initially adsorbate-free p(2×2) buckled-dimer Si₀.₅Ge₀.₅(100), bearing 6.5 adsorbed O atoms per nm², reaction H2O(g) → O(surface) + H2(g), surface unit cell of 1.23 nm² by HSE06//r2SCAN+rVV10 (remark: r2SCAN+rVV10 missed its lab check on metals; a rebuilt layer, which a real surface needn't reach; one random arrangement of the alloy) -> mean reaction energy (from zero up to this coverage) -1.39 eV
wet-chemical oxidation by aqueous H₂SO₅ of the Si-Si bond of SiHF-Si on a Si(100)-like edge of a 10-atom Si cage cluster passivated with H, multi-step oxidation pathway, 3 extra explicit waters, 1 mol L⁻¹ pre-associated etchant by PBE0-D3(BJ)/SMD//B3LYP-D4 (remark: this method missed its lab check) -> Gibbs energy of the reactant complex relative to the separated reactants (25 °C) 30.2 kJ/mol, Gibbs energy of the first transition state relative to the separated reactants (Si-O forms and H transfer, 25 °C) 89.1 kJ/mol, Gibbs energy of the intermediate relative to the separated reactants (adduct, 25 °C) 79.8 kJ/mol, Gibbs energy of the second transition state relative to the separated reactants (Si-O forms, Si-Si breaks, O-O breaks and H transfer, 25 °C) 89.2 kJ/mol, Gibbs energy of the product complex relative to the separated reactants (25 °C) -453.3 kJ/mol
rhombohedral bismuth triselenide, point defect Zn_Bi by r2SCAN+rVV10 with HSE06 band edges + a hydrogenic model with r2SCAN's band mass (remark: spin-orbit coupling matters here, and is left out; this method missed its lab check) -> transition level above valence band (0/-1) 0.00 eV, transition level below conduction band (0/-1) 0.81 eV
carborundum (SiC) (F4̄3m, no. 216), Ta_Si at the Si core of the Lomer edge dislocation, Burgers vector 1/2⟨110⟩, line along ⟨110⟩, glide plane (001), core structure: 5/7 ring, one defect per 12.3 Å of line by HSE06 on r2SCAN geometries (remark: not checked against measurements; the crystal between the cell's cores is strongly sheared) -> most stable charge state (at the core, Fermi level at mid-gap) 1 e, most stable charge state (in the bulk, Fermi level at mid-gap) 1 e
reaction HfH(NH2)CpCl2* → HfHCpCl2* + NH2* on Hf/N-terminated HfN(100) by RPBE//rev-vdW-DF2 (remark: this method puts whole depositions too far uphill) -> reaction energy (each species adsorbed separately) 0.42 eV
c-indium sesquioxide, point defect Oᵢ, charge -2, C3 symmetry, local vibrational mode: the highest of 3, 2-fold degenerate by PBEsol at r2SCAN's lattice (remark: its lab check passed, but had no case like this) -> harmonic wavenumber (80-site cell, one k-point) 682 cm-1
slab of GaN with SiO₂-covered polar faces, N atom (bonded to 4 Ga at 1.93 to 1.97 Å; 3.9 Å from the defect's centre; 1.4 Å into the GaN from the interface at the Ga face (0001) of GaN) at an O vacancy with added 2 F (charge 0; 0.9 Å into the amorphous SiO2 from the interface at the Ga face (0001) of GaN) in a stack by HSE06 ΔSCF (remark: atoms' shifts narrowly missed their lab check; one small model of the interface) -> core-level N 1s binding-energy shift (relative to the same atom without the defect) -0.31 eV
baddeleyite-type hafnium dioxide, (Al_Hf–Si_Hf) defect complex, charge-state-specific ground-state geometry by DFT-HSE06 (remark: not checked against measurements) -> relaxation volume (charge -1, Fermi level at the valence band top) -4.8 Å³, relaxation volume (charge -1, Fermi level at the conduction band bottom) -4.8 Å³, slope of the formation energy with tensile biaxial strain in the (001) plane (charge -1, Fermi level at the valence band top) 284 meV/%, slope of the formation energy with tensile strain under uniaxial stress along [100] (charge -1, Fermi level at the valence band top) 77 meV/%
gaseous HfCl(NH2), name: amidochlorohafnium by binary-encounter-Bethe (BEB) theory on G0W0 levels//ωB97X-D3(BJ) (remark: not checked against measurements; the spin-orbit correction may lower a closed shell slightly too much) -> peak total electron-impact ionization cross section 12.1 Å², electron energy at the peak of the ionization cross section 62 eV
amorphous Ga-Zn mixed oxide with a molar Ga-to-Zn ratio of 1:2, O atom (neighbours Ga at 1.87 Å (which has 4 O), Ga at 1.88 Å (4 O), Ga at 1.91 Å (4 O)), quenched structure 3, no defects by LAK ΔSCF on r2SCAN geometries (remark: not checked against measurements; a learned potential made the glass) -> core-level O 1s binding-energy shift (relative to its element's mean in the defect-free film) 1.08 eV
CH₃OH adsorbed on Mo(321) with an F precoverage of 10.8 nm⁻², 1.11 nm² surface supercell by r2SCAN+rVV10//rev-vdW-DF2 (remark: the same calculation in rev-vdW-DF2 missed its lab check on clean surfaces) -> adsorption energy (negative if bound) -0.73 eV, change in adsorption energy from the clean surface (positive if weaker) 0.46 eV
O vacancy in the interfacial region of orthorhombic HfO₂(100) on amorphous SiO₂, interface 1, 5.8 Å deep in orthorhombic HfO₂, Hf coordination 3 by DFT-HSE06 (remark: one site in one model; this method missed its lab check) -> transition level above valence band of orthorhombic HfO2 (-1/-2) 5.33 eV, transition level below conduction band of orthorhombic HfO2 (-1/-2) 0.70 eV, transition level above valence band of amorphous SiO2 (-1/-2) 5.92 eV, transition level below conduction band of amorphous SiO2 (-1/-2) 1.55 eV